Simulation summary

Calculations on gaseous Ta(O)H (name: hydridooxotantalum) with B2GP-PLYP-D3(BJ)//ωB97X-D3(BJ) (remark: the singlet is spin-contaminated, so the true gap may differ much; a ground state's spin is unsure) yield an electronic energy of the singlet relative to the triplet of 0.04 eV.
Calculations on gaseous Mo(EtCp)2 (name: bis(ethylcyclopentadienyl)molybdenum) with r²SCAN-D4//ωB97X-D3(BJ) (remark: the singlet is spin-contaminated, so the true gap is probably about twice this) yield an electronic energy of the singlet relative to the triplet of 0.30 eV.
Calculations on gaseous MoCl3(NEt2) (name: trichloro(diethylamido)molybdenum) with r²SCAN-D4//ωB97X-D3(BJ) (remark: the singlet is spin-contaminated, so the true gap is probably about twice this) yield an electronic energy of the singlet relative to the triplet of 0.33 eV.
With B2GP-PLYP-D3(BJ)//ωB97X-D3(BJ), we obtain for gaseous GeF⁻ (triplet, anion of: fluorogermylidyne radical) (remark: the singlet is spin-contaminated, so the true gap is probably about twice this) an electronic energy of the singlet relative to the triplet of 0.23 eV.
With PBE0-D3(BJ)//ωB97X-D3(BJ), we obtain for gaseous InO⁺ (triplet, in loosely held pieces, cation of: indium monoxide) (remark: the singlet is spin-contaminated, so the true gap is probably about twice this) an electronic energy of the singlet relative to the triplet of 0.46 eV.
With B2GP-PLYP-D3(BJ)//ωB97X-D3(BJ), we obtain for gaseous ReOCl2⁺ (triplet, cation of: dichlorooxorhenium) (remark: the singlet is spin-contaminated, so the true gap may differ much; a ground state's spin is unsure) an electronic energy of the singlet relative to the triplet of -0.06 eV.
Calculations on gaseous C2F3⁺ (triplet, cation of: trifluorovinyl radical) with PBE0-D3(BJ)//ωB97X-D3(BJ) (remark: a ground state's spin is unsure) yield an electronic energy of the singlet relative to the triplet of 0.34 eV.
With ωB97M-V//ωB97X-D3(BJ), we obtain for gaseous TaCl(OMe)⁺ (triplet, cation of: chloro(methoxo)tantalum) (remark: the singlet is spin-contaminated, so the true gap is probably about twice this) an electronic energy of the singlet relative to the triplet of 0.08 eV.
With B2GP-PLYP-D3(BJ)//ωB97X-D3(BJ), we obtain for gaseous IrMeCl2 (name: dichloro(methyl)iridium) (remark: the singlet is spin-contaminated, so the true gap is probably about twice this) an electronic energy of the singlet relative to the triplet of 0.32 eV.
With B2GP-PLYP-D3(BJ)//ωB97X-D3(BJ), we obtain for gaseous Ta(SH)2⁻ (triplet, anion of: bis(sulfanyl)tantalum) (remark: the singlet is spin-contaminated, so the true gap is probably about twice this; a ground state's spin is unsure) an electronic energy of the singlet relative to the triplet of 0.18 eV.
Calculations on gaseous NiCl2(py) (name: dichloro(pyridine)nickel) with B2GP-PLYP-D3(BJ)//ωB97X-D3(BJ) (remark: the singlet is spin-contaminated, so the true gap is probably about twice this) yield an electronic energy of the singlet relative to the triplet of 0.64 eV.
Calculations on gaseous MoCl3(NCMe)⁺ (triplet, cation of: (acetonitrile)trichloromolybdenum) with B2GP-PLYP-D3(BJ)//ωB97X-D3(BJ) (remark: the singlet is spin-contaminated, so the true gap is probably about twice this) yield an electronic energy of the singlet relative to the triplet of 0.33 eV.
With r²SCAN-D4//ωB97X-D3(BJ), we obtain for gaseous SeBr⁺ (triplet, cation of: selenium monobromide) (remark: the singlet is spin-contaminated, so the true gap is probably about twice this) an electronic energy of the singlet relative to the triplet of 0.29 eV.
Calculations on gaseous MoOCl(NEtMe) (name: chloro(ethylmethylamido)oxomolybdenum) with B2GP-PLYP-D3(BJ)//ωB97X-D3(BJ) (remark: the singlet is spin-contaminated, so the true gap may differ much; a ground state's spin is unsure) yield an electronic energy of the singlet relative to the triplet of 0.09 eV.
Calculations on gaseous Ta(OEt)2⁻ (triplet, anion of: diethoxotantalum) with ωB97M-V//ωB97X-D3(BJ) (remark: the singlet is spin-contaminated, so the true gap is probably about twice this; a ground state's spin is unsure) yield an electronic energy of the singlet relative to the triplet of 0.32 eV.
Calculations on gaseous CuCp(OH)⁺ (triplet, cation of: (cyclopentadienyl)(hydroxo)copper) with B2GP-PLYP-D3(BJ)//ωB97X-D3(BJ) (remark: the singlet is spin-contaminated, so the true gap is probably about twice this) yield an electronic energy of the singlet relative to the triplet of 0.14 eV.
With B2GP-PLYP-D3(BJ)//ωB97X-D3(BJ), we obtain for gaseous SCl⁺ (triplet, cation of: sulfur monochloride) (remark: the singlet is spin-contaminated, so the true gap is probably about twice this) an electronic energy of the singlet relative to the triplet of 0.35 eV.
Calculations on gaseous NbOF (name: fluorooxoniobium) with ωB97M-V//ωB97X-D3(BJ) (remark: the singlet is spin-contaminated, so the true gap is probably about twice this) yield an electronic energy of the singlet relative to the triplet of 0.26 eV.
Calculations on gaseous CuS⁺ (triplet, cation of: copper monosulfide) with B2GP-PLYP-D3(BJ)//ωB97X-D3(BJ) (remark: the singlet is spin-contaminated, so the true gap is probably about twice this) yield an electronic energy of the singlet relative to the triplet of 0.42 eV.
Calculations on gaseous SI⁺ (triplet, cation of: sulfur monoiodide) with r²SCAN-D4//ωB97X-D3(BJ) (remark: the singlet is spin-contaminated, so the true gap is probably about twice this) yield an electronic energy of the singlet relative to the triplet of 0.28 eV.
With PBE0-D3(BJ)//ωB97X-D3(BJ), we obtain for gaseous TiCl2(NEtMe)⁻ (triplet, anion of: dichloro(ethylmethylamido)titanium) (remark: the singlet is spin-contaminated, so the true gap may differ much) an electronic energy of the singlet relative to the triplet of 0.29 eV.
With B2GP-PLYP-D3(BJ)//ωB97X-D3(BJ), we obtain for gaseous MoBr(CO)2⁺ (triplet, cation of: bromodicarbonylmolybdenum) (remark: the singlet is spin-contaminated, so the true gap is probably about twice this; a ground state's spin is unsure) an electronic energy of the singlet relative to the triplet of 0.25 eV.
With PBE0-D3(BJ)//ωB97X-D3(BJ), we obtain for gaseous RhOI2⁻ (triplet, anion of: diiodooxorhodium) (remark: the singlet is spin-contaminated, so the true gap is probably about twice this) an electronic energy of the singlet relative to the triplet of 0.24 eV.
Calculations on gaseous V(OMe)3 (name: trimethoxovanadium) with ωB97M-V//ωB97X-D3(BJ) (remark: the singlet is spin-contaminated, so the true gap may differ much) yield an electronic energy of the singlet relative to the triplet of 0.24 eV.